Simulation summary

According to PBEsol, the (110) face of CrPd3Ti4 [P4/mmm] (8.3 Å film) has a surface formation energy of 2.11 J/m².